{"formula": "Ga vacancy with added 3 H near the interface of Si3N4 on the polar faces of Al0.25Ga0.75N", "case": "3.2 Å from interface 1 on the Al0.25Ga0.75N side, metal-face Al0.25Ga0.75N(0001) in contact with Si3N4", "xc": "HSE06", "remark": "one site in one model; a broken-symmetry spin state; not checked against measurements", "total binding energy with respect to 3 isolated H atoms (positive = stable), with the charge state held at +1 [eV]": 13.82}
{"formula": "tetragonal ordered In0.5Al0.5P", "sg": "P-4m2", "case": "substitutional ruthenium on the indium site (RuIn)", "xc": "HSE06", "remark": "a charge may not be stable", "minimum stable charge state [e]": -2}
{"formula": "adsorbate-free GaN(10-10)", "case": "ordered monolayer of the phosphonic acid C11H26NO3P (R-PO(OH)2 → RPO3H* + H*, R = 11-aminoundecyl, H* on a surface anion), molecular coverage 4.06 nm⁻², 2 per periodic cell", "xc": "BEEF-vdW on rev-vdW-DF2 geometries", "remark": "this kind of calculation missed its lab check; such changes were mostly too negative; protons moved, so the layer isn't quite the equation's product", "work function shift relative to the uncoated surface, from the vacuum potential step in the absence of band bending [eV]": 0.46}
{"formula": "cubic hafnium mononitride", "sg": "Fm-3m", "case": "scandium diffusion by exchange with a vacancy, substitutional on the Hf site, paired with V_Hf", "xc": "optB86b-vdW on r2SCAN geometries", "remark": "not checked against measurements", "Eb(solute–vacancy), with Eb > 0 for attraction [eV]": 0.00}
{"formula": "InAs", "sg": "F-43m", "case": "Mn on In's site at the intrinsic stacking fault on (111), charge -1", "xc": "r2SCAN (VASP)", "remark": "not checked against measurements; uncertain by about 0.005 eV from the potential step across the fault", "dopant segregation energy at the site closest to the fault plane, taken from the side of the polar fault with the lower dopant energy, negative values meaning segregation is favored [eV]": 0.019, "dopant segregation energy at the most favorable site near the fault, taken from the side of the polar fault with the lower dopant energy, negative values meaning segregation is favored [eV]": -0.001}
{"formula": "Ge(100)-(2×1), with one I on each dimer atom", "case": "etch step (*Ge)2(*GeI)GeI + H2O(g) → (*Ge)2GeI(OH) + *GeHI (H2O breaking the Ge-Ge dimer bond), 1.28 nm² cell", "xc": "RPBE//r2SCAN+rVV10", "remark": "not checked against measurements", "adsorption energy of the reactant in the initial state, negative when bound [eV]": 0.01, "product energy with respect to the separated reactants [eV]": 1.91}
{"formula": "hexagonal zirconium", "sg": "P6_3/mmc", "case": "indium diffusion by exchange with a vacancy, substitutional on the Zr site, paired with V_Zr", "xc": "RPBE on r2SCAN geometries", "remark": "not checked against measurements", "migration barrier within the (001) plane [eV]": 0.74, "upper bound on the migration barrier for three-dimensional diffusion [eV]": 0.82, "highest saddle-point energy for solute jumps, relative to the most stable solute–vacancy pair [eV]": 0.72, "Eb(solute–vacancy), with Eb > 0 for attraction [eV]": 0.05}
{"formula": "tetragonal P42/nmc HfO2 co-doped with Al on 6.25% of cation sites and H on 3.12% of anion sites", "case": "σ = 0, single SQS configuration, Hf30Al2O62H2", "xc": "r2SCAN+rVV10", "effective coordination number of hydrogen": 2.6, "average bond distance of H to its bonded neighbors [Å]": 2.073}
{"formula": "reaction Ir(hfac)(CO)2* + O* → Ir(CF3C(O)CC(CF3)O)(CO)2* + OH* on Ir(111) precovered with 5.0 O per nm²", "case": "1.61 nm² cell, hfac: hexafluoroacetylacetonate", "xc": "harmonic transition-state theory on optB88-vdW//rev-vdW-DF2", "remark": "the same calculation in rev-vdW-DF2 missed its lab check on clean surfaces' barriers; may be too fast, as any rise to the separated fragments isn't counted", "log10 of the forward rate constant in site⁻¹ s⁻¹ at 200 °C and unit coverages": -7.1, "log10 of the forward rate constant in site⁻¹ s⁻¹ at 300 °C and unit coverages": -3.7, "log10 of the forward rate constant in site⁻¹ s⁻¹ at 400 °C and unit coverages": -1.3}
{"formula": "amorphous In-Zn-O with In:Zn = 2:1", "case": "O atom (bonded to 3 In at 2.06 to 2.16 Å), quenched structure 5, no defects", "xc": "HSE06 on r2SCAN geometries", "remark": "such values missed their lab check; a learned potential made the glass", "C_Q(¹⁷O) [MHz]": 5.46}
{"formula": "ZB indium(III) phosphide", "case": "nitrogen-magnesium pair (NP–MgIn), charge -1, C3v symmetry, local vibrational mode: the 2nd highest of 4, 2-fold degenerate", "xc": "PBEsol at r2SCAN's lattice", "harmonic vibrational frequency (64-site supercell, single k-point) [1/cm]": 449}
{"formula": "amorphous HfO2 on amorphous In2O3", "case": "In atom (bonded to 5 O at 2.07 to 2.24 Å; 3.1 Å from the defect's centre; 3.3 Å into the amorphous In2O3 from the interface) at an O vacancy with added N (charge +4; spin moment 1 μB; 0.3 Å into the amorphous In2O3 from the interface) in a stack", "xc": "HSE06 ΔSCF", "remark": "atoms' shifts narrowly missed their lab check; one small model of the interface; the mean of any spin-split line; includes a wider rearrangement of the stack; atoms move off their sites", "In 3d BE shift (reference: mean peak position inside the amorphous In2O3, defect absent) [eV]": 0.41}
{"formula": "the intermediate in the aqueous cleavage of the B-O bond of B(OH)2-OSi(OH)3 (a cluster model of borosilicate glass) by water", "case": "1 further explicit water, in pure water, associative path; at this point: adduct", "xc": "B3LYP-D4/C-PCM", "B-O bond distance (bond to the leaving group) [Å]": 1.446}
{"formula": "gaseous Sn(OH)(iPr-amd)", "case": "name: (N,N'-diisopropylacetamidinato)(hydroxo)tin", "xc": "ωB97X-D3(BJ)", "ZPE [eV]": 7.033}
{"formula": "corundum (aluminium oxide)", "case": "vacancy-magnesium pair (VO–MgAl), total spin moment of 1 μB in the 0 charge state and 0 μB in the -1 charge state", "xc": "r2SCAN", "remark": "such values missed their lab check", "E(q = 0, Req of q = -1) − E(q = 0, Req of q = 0) [eV]": 1.60, "Huang–Rhys factor in charge state 0, starting from the geometry of charge state -1": 24, "accepting-mode phonon energy ħΩ for charge state 0, along the 0/-1 configuration coordinate [meV]": 58, "E(q = -1, Req of q = 0) − E(q = -1, Req of q = -1) [eV]": 1.55, "Huang–Rhys factor in charge state -1, starting from the geometry of charge state 0": 23, "accepting-mode phonon energy ħΩ for charge state -1, along the 0/-1 configuration coordinate [meV]": 59}
{"formula": "bare molybdenum (110) substrate", "case": "band of the C-H stretch of CH bonded to two C and two Mo (4 modes per cell) at the reacting site before the step C5H5* + H* → CpH (earlier: CpH dissociates at a bond to H), in-plane cell area of 1.1 nm²", "xc": "PBEsol", "mean length of the bonds involved in the stretch [Å]": 1.098}
{"formula": "surface step SiIOCH(CH2N(CH3)2)(CH3)* → SiOCH(CH2N(CH3)2)(CH3)* + I* on the Ni/Si-terminated NiSi(010) surface (axes b < a < c)", "xc": "harmonic transition-state theory on RPBE//rev-vdW-DF2", "log10(k1/s⁻¹), forward step, T = 200 °C": 9.9, "log10(k1/s⁻¹), forward step, T = 300 °C": 10.4, "log10(k1/s⁻¹), forward step, T = 400 °C": 10.8, "log10 of the site-normalized backward rate constant in s⁻¹ at unit coverages, 300 °C": 7.1}
{"formula": "Se-substituted InSb (F-43m, 6.25% Se occupancy on the Sb site, 9.0×10²⁰ cm⁻³)", "case": "periodically arranged neutral impurities, cell dimensions from r2SCAN+rVV10 for the undoped crystal, no spin-orbit interaction", "xc": "HSE06 on r2SCAN geometries", "remark": "not checked against measurements", "electron–dopant coupling strength (RMS matrix element × cell volume, Δk = 0.96 Å⁻¹, 0.72 eV from the CB edge) [eV Å³]": 100}
{"formula": "beta-gallia", "case": "vacancy-hafnium pair (VGa–HfGa), charge 0, spin 1, on the Ga site with 4 O at a mean 1.84 Å and the Ga site with 4 O at a mean 1.84 Å, about C2h symmetry, nucleus: Ga with 4 O at 1.82 to 1.86 Å, 4.28 Å from the atom with the most spin, mean of 2 alike", "xc": "HSE06", "remark": "the isotropic part lacks core polarization", "⁶⁹Ga principal hyperfine coupling constant (smallest in magnitude) [MHz]": -1.86, "intermediate-magnitude principal value of the ⁶⁹Ga hyperfine tensor [MHz]": -2.17, "principal value of A(⁶⁹Ga) with the greatest magnitude [MHz]": -2.31}
{"formula": "amorphous Ga-Zn oxide (Ga:Zn = 1:1)", "case": "O atom (neighbours Ga at 1.85 Å (which has 4 O), Ga at 1.94 Å (4 O), Ga at 2.00 Å (5 O), Zn at 2.13 Å (4 O); 3.28 Å from the defect) at an O vacancy (charge +2; the missing O was bonded to 2 Ga and 1 Zn; nearest metals Ga at 2.7 Å, Ga at 3.2 Å, Ga at 3.3 Å, Zn at 3.4 Å and Ga at 3.5 Å)", "xc": "LAK ΔSCF on r2SCAN geometries", "remark": "not checked against measurements; a learned potential made the glass; includes a lasting rearrangement of the glass; without the cell's charged background, about 0.2 eV higher per unit of positive charge", "EB(O 1s) − ⟨EB(O 1s, defect-free film)⟩ [eV]": 0.99}
{"formula": "atomistic model 2 of the all-amorphous SiO2-on-InGaZnO4 stack", "case": "added C atom (bonded to 3 O at 1.24 to 1.31 Å; 4.7 Å into the amorphous InGaZnO4 from the interface) at C on O's site with added F (charge +5; 4.4 Å into the amorphous InGaZnO4 from the interface) in a stack", "xc": "HSE06 ΔSCF", "remark": "atoms' shifts narrowly missed their lab check; one small model of the interface; includes a wider rearrangement of the stack; an unsure alignment; atoms move off their sites", "XPS binding energy of C 1s from the valence-band edge of amorphous InGaZnO4, with single-line calibration to experiment [eV]": 288.73}
{"formula": "rhombohedral IGZO", "sg": "R3m", "case": "gold interstitial defect (Au_i)", "xc": "HSE06", "remark": "a further charge may be stable; a lower state may be missing; this method missed its lab check", "minimum stable charge state [e]": 0.00}
{"formula": "zinc-blende gallium(III) arsenide", "case": "vacancy-sulfur pair (VGa–SAs), charge 0, spin 1, about Cs symmetry, nucleus: Ga with 4 As at 2.46 to 2.48 Å, 4.5 Å from the atom with the most spin, mean of 2 alike", "xc": "DD-PBE0 on HSE06 geometries", "remark": "the ground state is unsure", "net unpaired spin inside the atomic Voronoi polyhedron [electrons]": 0.033}
{"formula": "Ta in place of one Al atom 4.2 Å below the Al/Ru-terminated RuAl(110) surface", "xc": "rev-vdW-DF2", "Ta height above the topmost atoms of the clean surface [Å]": -4.20, "off-center displacement of Ta [Å]": 0.01, "Ta–Ru nearest-neighbour distance [Å]": 2.62, "Ta–Al nearest-neighbour distance [Å]": 3.00, "Ta Bader charge [e]": 1.24, "largest atomic displacement in the host lattice [Å]": 0.08}